Compound & Space group & Case & Method & Remark & Result \\
\hline
intermetallic YScPd$_2$ & - & (110)-oriented slab, ca. 7 Å thick, outermost palladium exchanged for copper & PBEsol & - & electron work function 3.25 eV \\
GeSb$_2$Te$_4$ & R3m, rhombohedral & substitutional Fe on the Sb site (site 2 of 2), on 1 of 8 sublattice sites & HSE06 & doubtful: the moment doesn't fit the electron count, so bands are partly filled on this k-mesh & calculated largest gap near E$_F$ 0.418 eV; calculated energy of the lowest unoccupied state relative to the highest occupied state 0.000 eV; M$_{tot}$ per cell 3.5 μ_B; largest on-site spin moment 3.494 μ_B \\
CdPbAsP & Cc & (010) surface, 4.3 Å film & PBEsol & - & E$_{vac}$ − E$_{CBM}$ 4.37 eV \\
AuAsTe (001) & C2/m, monoclinic & t$_{film}$ = 13.1 Å & LDA & - & calculated band gap 0.00 eV \\
BiF3 & Pnma & (100) surface, 16.3 Å film & HSE06 & - & ionization potential (IP) 8.19 eV \\
HgZn$_2$S$_2$Se (11$\bar{2}$0) & P3m1, trigonal & t$_{film}$ = 7.9 Å & PET-MAD-S 1.6+D3(BJ) (machine-learned potential) & - & E$_{surf}$ 0.48 J m⁻² \\
intermetallic LaY$_3$Au$_2$ & P4/mmm, tetragonal & - & MACE-MPA-0 (machine-learned potential) & - & Voigt–Reuss–Hill shear modulus 26.12 GPa; modulus of elasticity (Hill average) 67.09 GPa; second-order elastic constant C$_{11}$ 94.02 GPa; second-order elastic constant C$_{12}$ 36.55 GPa; second-order elastic constant C$_{13}$ 35.06 GPa; second-order elastic constant C$_{33}$ 69.73 GPa \\
CaSnO3 & R-3 & (10-11) surface, 18.2 Å film & r2SCAN & - & E$_{vac}$ − E$_{CBM}$ 2.45 eV \\
cesium iron gallium fluoride (CsFeGaF$_6$) & P312, trigonal & (11$\bar{2}$0) surface plane, t$_{film}$ = 5.4 Å & HSE06 & - & calculated band gap 3.69 eV \\
calcium gold bismuth selenide (CaAuBiSe$_3$) & P2$_1$/m, monoclinic & (001) surface plane, t$_{film}$ = 9.5 Å & HSE06 & - & calculated lowest direct band-gap energy E$_{dir}$ 1.321 eV \\
Ag2SnSbTe4 & P2/m & neutral Te-on-Sb antisite, 32-atom cell, from the pure elements & MS0 & doubtful: it includes the strain energy of another functional's geometry & E$_{form}$ 0.34 eV \\
AgSn2TeSe3 & R-3m & - & PBEsol+D3(BJ) & - & electronic density of states near the Fermi level (within about 0.4 eV) 0.401 states/eV per atom \\
Cs2SnBr4I2 & I4/mmm & (101) surface, 12.8 Å film & HSE12 & - & ionization potential (IP) 6.85 eV \\
zirconium molybdenum oxide (ZrMoO$_4$) & Cmmm, orthorhombic & neutral missing Zr atom, 24-atom simulation cell & r2SCAN & - & electronic density of states near the Fermi level (within about 0.4 eV) 0.139 states/eV per atom; near-E$_F$ spin polarization 95.66 %; M$_{tot}$ per cell 4 μ_B; largest on-site spin moment 0.695 μ_B \\
intermetallic MgZrIrAl (110) & F$\bar{4}$3m, cubic & t$_{film}$ = 11.3 Å & r2SCAN & - & average nearest-neighbor distance 2.663 Å; slab thickness d between the centres of the outermost atoms 11.15 Å; closest atom–atom distance 2.555 Å \\
lanthanum nickel ruthenium germanide (LaNiRuGe$_2$) & I$\bar{4}$m2, tetragonal & (100) surface plane, t$_{film}$ = 12.2 Å & r2SCAN+rVV10 & - & electronic density of states near the Fermi level (within about 0.2 eV) 0.449 states/eV per atom \\
intermetallic Ta$_3$NbW$_5$ & Imm2, orthorhombic & - & r2SCAN+D3(BJ)-ATM & - & electronic density of states near the Fermi level (within about 0.4 eV) 0.643 states/eV per atom; formation energy referenced to the I4/mmm phases of Nb$_4$W$_5$ and Ta$_4$W$_5$ 1.020 meV per atom \\
tantalum niobium tin telluride (TaNbSnTe$_6$) & Cm, monoclinic & - & HSE06 & doubtful: it includes the strain energy of another functional's geometry & heat of formation -0.37 eV/atom \\
intermetallic RuNi$_5$ (001) & Pmmn, orthorhombic & t$_{film}$ = 10.0 Å & HISS & - & magnetization M 1.11 μ_B/atom \\
kyanite (Al$_2$SiO$_5$) & P$\bar{1}$, triclinic & substitutional Cu on the Si site (site 2 of 2), on 1 of 8 sublattice sites & r2SCAN+D4 & doubtful: the cell isn't fully relaxed & energy of substitution 10.28 eV \\
Al$_4$NP$_3$ & R3m, rhombohedral & substitutional Si on the P site (site 3 of 3), on 1 of 12 sublattice sites & r2SCAN & - & energy of substitution 2.80 eV \\
y-Y$_2$Si$_2$O$_7$ & - & substitutional Nb on the Si site (site 2 of 2), on 1 of 8 sublattice sites & HSE06 & - & lattice parameter a 5.165 Å; unit-cell parameter b 8.042 Å; lattice parameter c 7.355 Å; avg. dopant–NN distance (4 neighbors) 1.896 Å; ΔV$_{atom}$/V$_{atom}$ 1.653 % \\
Bi$_3$SbSeTe$_5$ & Cm, monoclinic & neutral missing Bi atom (site 1 of 3), 30-atom simulation cell & rSCAN & doubtful: the moment doesn't fit the electron count, so bands are partly filled on this k-mesh & M$_{tot}$ per cell 0.778 μ_B; largest on-site spin moment 0.159 μ_B \\
ε-FeSi-type NiSi & - & - & PBEsol+DMFT & - & maximum PM-phase persistent d-shell moment 0.026 μ_B; largest equal-time local magnetic moment of any d shell 0.963 μ_B \\